| Formula | Symmetry | System | Method | Remark | Result |
|---|---|---|---|---|---|
| single Na interstitial in H-free a-SiOC containing 9% C | - | q = +1, E_F = E_g/2 above the VBM, average of the lowest-energy sites of all cells | DFT-r2SCAN | not checked against measurements; the glass is a bond-switching model | dissolution energy relative to bulk Na -1.76 eV; formation energy with μ_Na set to the energy of an isolated Na atom -2.83 eV |
| free-standing ZrO₂ slab (parent phase: monoclinic P21/c, orientation: (111), cation layers: 5) | - | 6 H₂O adsorbed on each surface per 49 Å² cell | r2SCAN+rVV10 | not checked against measurements | average bond length of 3-fold coordinated surface O 2.12 Å; mean net Bader charge of surface O coordinated to 3 metal atoms -1.31 e; average bond length of 4-fold coordinated surface O 2.19 Å; mean net Bader charge of surface O coordinated to 4 metal atoms -1.36 e; average bond length of surface OH bonded to 1 metal atom 2.19 Å; average q_Bader of surface OH bound to 1 cation -0.70 e |
| amorphous In-Ga-Zn-O (In:Ga:Zn = 1:3:6) | - | In atom (bonded to 6 O at 2.08 to 2.35 Å), quenched, defect-free, sample ID 1 | DFT-r2SCAN | such values missed their lab check, which had only other elements; a learned potential made the glass | ¹¹⁵In C_Q -101 MHz; quadrupolar asymmetry parameter η_Q 0.41 |
| amorphous ternary oxide containing indium and gallium in a mole ratio of 1 to 5 | - | O atom (bonded to 1 In and 2 Ga; 3.74 Å from the defect) at interstitial H (charge +1; as a hydroxyl; nearest metals Ga at 2.5 Å, Ga at 2.5 Å, Ga at 2.7 Å, Ga at 2.8 Å and Ga at 3.1 Å) | LAK on r2SCAN geometries | such values missed their lab check; a learned potential made the glass | ¹⁷O NMR quadrupolar coupling parameter C_Q -4.41 MHz |
| amorphous Si₃N₄ with surface densities of 4.3 NH₂ and 4.3 NH per nm² | - | reaction [C5H7O2]* + Ru(dmbd)(CO)3 → [C5H7O2]Ru(dmbd)(CO)2* + CO (Ru(dmbd)(CO)3 = tricarbonyl(2,3-dimethylbutadiene)ruthenium) at a full inhibitor layer of acetylacetone (enol) (bound by Hacac + NH2* → C5H7O2* + NH3; 3.4 per nm²), 1.16 nm² periodic slab model | r2SCAN+rVV10 | not checked against measurements; its edge-sharing tetrahedra may be unusually reactive; one patch of a glass that a learned potential made; the slab has a lower form | final-state energy with products adsorbed, relative to reactants at infinite separation 0.53 eV; ΔE_rxn (separated reactants → separated products) 0.76 eV |
| dissociation of InH(NH₂)⁻ into In(NH₂) and H⁻ in the gas phase | - | - | ωB97M-V//ωB97X-D3(BJ) | not checked against measurements; a structure keeps a stray imaginary mode | 0 K dissociation energy 1.85 eV |
| aqueous [Ba(HPO4)(H2O)7] | - | square antiprismatic, singlet, ligand bound by 1 phosphoryl O, protonated at phosphoryl O; ligand, in any protonation state: phosphate | ωB97M-V/SMD//B3LYP-D4 with 12 explicit outer waters | - | net IAO charge on the outer-sphere waters 0.00 e |
| substitution of H₂PO₂⁻ for H₂O in aqueous [Al(H₂O)₆]³⁺ to form [Al(H₂PO₂)(H₂O)₅]²⁺ | - | ligand, in any protonation state: hypophosphite | ωB97M-V/SMD//B3LYP-D4 with no outer waters | this method missed its lab check; the method's mean absolute error on like measurements is 8.1 log units | common logarithm of the equilibrium binding constant at 25 °C 13.4; ΔG° of reaction at 25 °C -76.7 kJ/mol |
| amorphous In-Ga-Zn-O (In:Ga:Zn = 1:1:2) | - | In atom (bonded to 6 O; 3.83 Å from the defect) at an O vacancy holding one H (charge -1; as H on metal; the missing O was bonded to 1 Ga and 2 Zn; nearest metals Zn at 1.6 Å, Zn at 1.9 Å, Ga at 2.0 Å, Zn at 2.9 Å and Ga at 3.3 Å) | HSE06 on r2SCAN geometries | such values missed their lab check, which had only other elements; a learned potential made the glass; it may ionize in a larger cell; metals trap two of the electrons, and in HSE06 such forms are almost never as stable as charge +1 | ¹¹⁵In C_Q -170 MHz |
| Al3Sc | Pm-3m | complex stacking fault on (111), with a shift of 1/6[11-2] | PBEsol on r2SCAN geometries | the same calculation in r2SCAN missed its lab check | planar fault energy 523 mJ/m² |
| the reaction Ru(CH3)* → Ru(CH2)* + H* on Ru(0001) | - | - | harmonic transition-state theory on RPBE//rev-vdW-DF2 | - | lg(k_fwd/s⁻¹) at 200 °C 4.2; lg(k_fwd/s⁻¹) at 300 °C 5.5; lg(k_fwd/s⁻¹) at 400 °C 6.4; log10 k_b (s⁻¹ per site, unit coverages) at 300 °C 8.0 |
| clean, distorted cubic TaN(100) surface | - | N atom (bonded to 2 C and Si, and to Ta of the surface; one of 2 alike) of intact adsorbed SiMe2(NMe2)2, coverage = 0.65/nm2 | RPBE ΔSCF on r2SCAN+rVV10 geometries | its lab check passed, but had no case like this; the thin slab distorts; the surface is metastable, as it has a lower form; partly dissociated, with a bond stretched by over 18%; the slab is probably too thin, so it may be 0.4 eV off; the hole is probably overscreened in this small cell | binding energy of the N 1s photoemission line (zero at the Fermi level, calibrated using one measured line) 399.34 eV; XPS chemical shift of N 1s from the substrate component 0.89 eV |
| the gas-phase dissociative ionization e⁻ + CH2=NH → H2CN⁺ (rearranged) + H + 2 e⁻ | - | parent molecule: methanimine | B2GP-PLYP-D3(BJ)//ωB97X-D3(BJ) | this method's mean absolute error is over its lab check's limit | 0 K thermochemical limit for the reaction 10.98 eV |
| aqueous cleavage of the Si-O bond of Si(OSi(OH)3)2F-OSi(OH)3 (a cluster model of SiO2) by water | - | pure water, 3 explicit water molecules added, via the associative pathway | LC-ωPBE-D3(BJ)/SMD//B3LYP-D4 | this method missed its lab check | Gibbs free energy of activation ΔG‡ at 25 °C for the greatest climb from the reactants or any previously reached minimum 59.2 kJ/mol; log₁₀(k_TST/s⁻¹) per bond (pure H₂O, 25 °C) 2.4 |
| CoSi₂ | - | [112̄]-oriented open step edge on the (111) face, fluorite structure, unreconstructed, terrace ending in a whole Si-Co-Si layer, one layer high, from the vicinal (375) surface with terraces 9.4 Å wide, second lowest-energy edge termination in PBEsol at midway chemical potentials, whose least coordinated atom is Si with 5 neighbours, stoichiometric, for the Si atom with 8 neighbours within 2.76 Å | DFT-PBEsol | - | z − z_bulk (z along the outward normal of the vicinal surface) 0.06 Å; mean bond strain with respect to the bulk crystal 0.6 % |
| In in place of one Si atom 4.5 Å below the Si-terminated IrSi(011) surface | - | axes b < a < c | BEEF-vdW on rescaled rev-vdW-DF2 geometries | the same calculation in rev-vdW-DF2 missed its lab check on pure metals; a whole plane shifted sideways, so it may depend on the slab's size | substitutional incorporation energy (In source: gaseous InH₃ minus 3/2 H₂, Si sink: crystalline Si) 0.20 eV |
| reaction 2 TaBr5(g) + 13/3 [Al(CH3)2Cl]2(g) → Ta2Al(s) + 13/3 Al(CH3)Cl2(g) + 10/3 AlBr3(g) + 13 CH3(g) | - | - | RPBE//rev-vdW-DF2 | this method missed its lab check, putting depositions too far uphill | ΔE_elec of reaction 23.51 eV; Δ_rG at 200 °C, p_i = 1 bar for every gas 11.78 eV; Δ_rG at 300 °C, p_i = 1 bar for every gas 9.66 eV; Δ_rG at 400 °C, p_i = 1 bar for every gas 7.56 eV |
| amorphous Al₂O₃ with 7.2×10¹⁴ OH/cm² | - | reaction O-H* + Hf(NO3)4 → O-Hf(NO3)3* + HNO3, lateral cell area 1.11 nm², under 10 Pa of gas | transition-state theory on r2SCAN+rVV10 | this method missed its lab check on sticking probabilities; includes a surface proton's move; one patch of a glass that a learned potential made; other bonds change too; the slab has a lower form | Arrhenius parameter E_a for the rate constant from the adsorbed state at 250 °C 1.08 eV; lg(A/s⁻¹) for the forward reaction of the adsorbed reactant, T = 250 °C 13.0; log10[k(250 °C)/s⁻¹] for the adsorbed precursor state reacting 2.6 |
| the gas-phase dissociative electron attachment e⁻ + CuS → Cu⁻ + S | - | - | B2GP-PLYP-D3(BJ)//ωB97X-D3(BJ) | not checked against measurements | 0 K thermochemical limit for the reaction 1.75 eV |
| one Ta atom on free-standing monolayer 1T-ZrS2 with one S vacancy in the upper face | - | - | RPBE on r2SCAN+rVV10 geometries | the same calculation in r2SCAN+rVV10 missed its lab check; may not be converged | saddle-point energy for permeation relative to the free atom -3.64 eV; energy of the penetration transition state referenced to the adatom on the pristine sheet 1.69 eV |
| TiN | Fm3̄m, No. 225 | Ti-site V at the energy barrier top for 1/2[11̄0] shear on (110) | DFT-r2SCAN | - | Bader charge on V at the site closest to the fault plane 1.50 e; nearest-neighbour distance of V at the site closest to the fault plane 1.98 Å; Q_Bader(V), far from the fault 1.58 e; d_NN(V) far from the fault 2.121 Å; defect relaxation volume away from the fault, in the bulk-like region -0.8 Å3 |
| wurtzite Al0.75Sc0.25N with Y on 8.33% of the cation sites | - | (0001) film at -2% biaxial strain, one quasi-random Al32Sc12Y4N48 cell | r2SCAN+rVV10 | - | effective coordination number around Al 4.0; mean bond distance of Al to its bonded neighbours 1.895 Å; effective coordination number around Y 4.0; mean bond distance of Y to its bonded neighbours 2.186 Å; effective coordination number around Sc 3.9; mean bond distance of Sc to its bonded neighbours 2.068 Å |
| gas-phase silyl group transfer between WOF₄ and SiH₄ producing WO(SiH₃)F₃ and HF | - | - | ωB97M-V//ωB97X-D3(BJ) (ωB97X-V for some structures) | not checked against measurements | activation enthalpy at 298 K relative to the separated reactants on the singlet surface 192.8 kJ/mol |
| HfOs | Pm-3m | r2SCAN structure | LAK + Boltzmann transport with a constant relaxation time | the same calculation in r2SCAN missed its lab check on Hall coefficients for a constant mean free path | ordinary Hall coefficient R_0 in the weak-field limit at 295 K (negative for electron-like carriers) 8.53 ×10⁻¹⁰ m³/C |
| zinc-blende GaAs | F-43m | F on As's site, neutral, F relaxed off the site, like an interstitial beside a vacancy, 1e20 defects/cm³ | r2SCAN + T-matrix and Boltzmann transport | this method missed its lab check | average defect scattering rate of 0.5 THz phonons from the force-constant difference alone 0.11 ns⁻¹; average defect scattering rate of 1 THz phonons from the force-constant difference alone 2.7 ns⁻¹; average defect scattering rate of 1.5 THz phonons from the force-constant difference alone 56 ns⁻¹; average defect scattering rate of 2 THz phonons from the force-constant difference alone 81 ns⁻¹; average defect scattering rate of 3 THz phonons from the force-constant difference alone 81 ns⁻¹; average defect scattering rate of 4 THz phonons from the force-constant difference alone 110 ns⁻¹ |
| tetragonal rutile SnO₂ | - | iron incorporated on the tin sublattice (FeSn), charge +1, spin 3/2, about D2h symmetry, nucleus: Sn with 6 O at 2.05 to 2.12 Å, 3.69 Å from the atom with the most spin, mean of 4 alike | DFT-HSE06 | the ground state is unsure; the isotropic part lacks core polarization | isotropic ¹¹⁹Sn hyperfine coupling constant A_iso -24.8 MHz; axial hyperfine parameter b(¹¹⁹Sn) in A∥ = a + 2b -0.75 MHz |
| bare (110) face of RuAl | - | intact adsorbed EtSH, coverage = 1.00/nm2 | r2SCAN on r2SCAN+rVV10 geometries | at best metastable, as a reacted form is lower | Φ_(surface+adsorbate) 3.79 eV |
| bixbyite In₂O₃ | Ia3̄, No. 206 | cobalt interstitial defect (Coᵢ) | DD-RSH-CAM | a lower state may be missing; this method missed its lab check on levels | PL FWHM (300 K, electron capture, initial charge +3) 0.71 eV |
| Zr | P6₃/mmc, No. 194 | substitutional tungsten atom (WZr) | DFT-r2SCAN | not checked against measurements | dissolution energy of W, referenced to bulk W 1.58 eV |
| gas-phase dissociative electron attachment e⁻ + TeCl(OiPr) → TeCl + OiPr⁻ | - | - | CCSD(T)//ωB97X-D3(BJ) | not checked against measurements | 0 K thermochemical limit for the reaction 0.59 eV |
| the reaction CHC(O)CHO* + O* → CHC(O)CO* + OH* on Cu(111) | - | - | r2SCAN+rVV10//rev-vdW-DF2 | not checked against measurements | Δ_rE for separately adsorbed species 0.05 eV |
| the reaction NH3* + F* → NH2* + HF* on Si-terminated tetragonal MoSi2(112) | - | - | harmonic transition-state theory on optB88-vdW//rev-vdW-DF2 | the same calculation in rev-vdW-DF2 missed its lab check on barriers | 200 °C forward rate constant per site at unit coverages, log10(k/s⁻¹) 0.9; 300 °C forward rate constant per site at unit coverages, log10(k/s⁻¹) 3.1; 400 °C forward rate constant per site at unit coverages, log10(k/s⁻¹) 4.4 |